We ran r2SCAN+rVV10 on a free-standing (001) slab of tetragonal (P42/nmc) ZrO₂ with 6 cation layers (indexed on a 3.6 × 3.6 × 5.2 Å cell, in-plane lattice relaxed, with areas as cut, bare) (remark: not checked against measurements; the film left that phase as it relaxed, and what it became depends on the search) and found that its higher principal in-plane strain from the bulk's lattice (positive if tensile) is 7.99 % and its energy gained by relaxing the in-plane lattice is 121.8 meV per cation. When an O atom (bonded to 3 In and 1 Zn; 3.39 Å from the defect) at an O vacancy (charge +2; the missing O was bonded to 3 In; nearest metals In at 2.5 Å, In at 2.6 Å, In at 2.6 Å, In at 3.4 Å and In at 3.4 Å) in amorphous In-Zn mixed oxide with a molar In-to-Zn ratio of 5:1 is calculated with HSE06 on r2SCAN geometries (remark: such values missed their lab check; a learned potential made the glass), the quadrupole coupling C_Q of ¹⁷O is 2.63 MHz. We ran r2SCAN+rVV10 on a gain peak (mostly the C-C stretch of CH3 bonded to C; the higher in wavenumber of 2 such) in the infrared difference spectrum (after less before, reacting groups only, field normal to the surface, 20 cm-1 line width) of the step O-H* + Hf(NEt2)4 → O-Hf(NEt2)3* + HNEt2 on α-cristobalite SiO₂(101) with a single-silanol density of 4.9 nm⁻² (1.6 nm² cell) (remark: such values missed their lab check in r2SCAN+rVV10; the product may have lower forms) and found that its harmonic wavenumber is 1064 cm-1. When an O atom (bonded to 4 In; 2.68 Å from the defect) at interstitial H (charge -1; as H on metal; nearest metals In at 1.8 Å, In at 1.9 Å, In at 3.0 Å, In at 3.1 Å and In at 3.1 Å) in amorphous In-Ga mixed oxide with a molar In-to-Ga ratio of 3:1 is calculated with r²SCAN (remark: such values missed their lab check; a learned potential made the glass; usually not the lowest form at this charge), the quadrupole coupling C_Q of ¹⁷O is 2.79 MHz and the field-gradient asymmetry η is 0.58. We ran RPBE//rev-vdW-DF2 on the reaction chd* → cyclo[CH2CHCHCHCHCH]* + H* on Ir(111) precovered with 3.1 acac per nm² (1.61 nm² cell, acac: acetylacetonate, chd: 1,3-cyclohexadiene) (remark: the layer has a lower arrangement that the search missed; the layer rearranges into a higher form than its reference, and a lower one may exist; the search may have missed a lower arrangement of the layer) and found that its energy of the transition state relative to the gas-phase reactant is 3.12 eV. When the gas-phase abstraction Ni(Me-amd)2 + CH3 → Ni(CH3NC(CH3)NCH2)(Me-amd) + CH4 (Me-amd: N,N'-dimethylacetamidinate) is calculated with r2SCAN-D4//ωB97X-D3(BJ) (remark: the same calculation in ωB97M-V missed its lab check on activation energies), the activation enthalpy at 298 K (from separated reactants, doublet path) is 11.0 kJ/mol. When the reaction Ti(CH3NCH2)(N(CH3)2)Cl2* → Ti(N(CH3)2)Cl2* + CH3NCH2* on Si-terminated C49-TiSi2(021) (axes a < c < b) is calculated with rev-vdW-DF2, the Ti-N distance in the transition state (breaking bond) is 3.12 Å, the magnitude of the transition state's imaginary frequency (rigid slab) is 125 cm-1, the net Bader charge on the adsorbate in the transition state is -1.53 e and the zero-point correction to the forward barrier is -0.01 eV. We ran r2SCAN+rVV10 with HSE06 band edges + a hydrogenic model with r2SCAN's band mass on Ge-site Er in Ge₄Se₃S (#2) (an ordered alloy, on the 2i site with 1 S + 2 Se neighbours at a mean 2.53 Å, in the growth that favours it most, with chemical potentials relative to the elements of -5.03 eV for Er and 0 eV for Ge) (remark: the guest's 4f shell is frozen; not checked against measurements) and found that its formation energy with Fermi level at valence band top (charge 0) is 2.09 eV. When a pair made of a F interstitial and C-site B in 4H-SiC (4H polytype, charge +2, on the C site with 4 Si at 1.89 Å, atom: Si with 3 C at 1.82 to 1.83 Å and 1 F at 1.85 Å, 1.9 Å from the defect) is calculated with r²SCAN, the Bader charge of Si (ground state) is 2.76 e and the change in the Bader charge of Si (from the perfect crystal) is 0.03 e. We ran r²SCAN on an O atom (bonded to 2 In and 2 Ga; 3.49 Å from the defect) at an O vacancy holding one H (charge +1; as H on metal; the missing O was bonded to 1 In and 2 Ga; nearest metals Ga at 1.8 Å, Ga at 2.0 Å, In at 2.6 Å, In at 3.3 Å and In at 3.3 Å) in amorphous In-Ga oxide (In:Ga = 2:1) (remark: not checked against measurements; a learned potential made the glass; without the cell's charged background, about 0.2 eV higher per unit of positive charge; with the core hole its sign may differ) and found that its initial-state O 1s binding-energy shift (relative to its element's mean in the defect-free film) is 0.28 eV and its initial-state O 1s binding-energy shift (relative to the same atom without the defect) is 0.15 eV. When the ALD surface step H₂O₂* + Cl* → OOH* + HCl* on Rh(111) with 6.0 nm⁻² of preadsorbed Cl (1.01 nm² cell) is calculated with r2SCAN+rVV10//rev-vdW-DF2 (remark: not checked against measurements; an adsorbed state may be short-lived; the slab's lower magnetic state isn't used), the reaction energy (each species adsorbed separately) is 1.09 eV. When dissolved Os in MoP (P-6m2) (rich limits set by the pure elements or spontaneous vacancies, ignoring other compounds) is calculated with PBEsol on r2SCAN geometries (remark: not checked against measurements), the equilibrium activation energy of diffusion as an interstitial, from its most stable site (Mo-rich) is 6.61 eV and the equilibrium activation energy of diffusion as an interstitial, from its most stable site (P-rich) is 8.14 eV. We ran harmonic transition-state theory on RPBE//rev-vdW-DF2 on the reaction CH2N(CH)CH2* → CH2NCH2* + CH* on Pt(111) and found that its log10 of the forward rate constant in s⁻¹ (200 °C) is 6.3, its log10 of the forward rate constant in s⁻¹ (300 °C) is 7.6, its log10 of the forward rate constant in s⁻¹ (400 °C) is 8.6 and its log10 of the backward rate constant in s⁻¹ (300 °C, per site at unit coverages) is -0.3. When LiF (Fm-3m) (in tension along [110], other stresses relaxed) is calculated with RPBE (remark: not checked against measurements; in r2SCAN an instability sets in before the peak), the engineering tensile strain at the peak stress is 22.5 %. We ran r2SCAN on HSE06 geometries on Al-site Zn in wurtzite AlN (#186) (charge +1, spin 1, about Cs symmetry, nucleus: Al with 4 N at 1.87 to 1.90 Å, 1.9 Å from the atom with the most spin, mean of 2 alike) (remark: the isotropic part lacks core polarization) and found that its isotropic ²⁷Al hyperfine coupling a is -11.4 MHz and its axial ²⁷Al hyperfine coupling b (A∥ = a + 2b) is 0.46 MHz. When a surface Hf atom (bonded to 4 O, and to C of the adsorbate; 0.8 Å below the adsorbate-free surface's top heavy atom) beside intact adsorbed C2H4 on bare monoclinic HfO2(001) (coverage 0.95 per nm²) is calculated with r2SCAN+rVV10 (remark: the surface is metastable, as it has a lower form; a bond of the surface opens), the shortest bond length Hf-O is 1.92 Å, the longest bond length Hf-O is 2.31 Å and the bond length Hf-C (to the adsorbate) is 2.28 Å.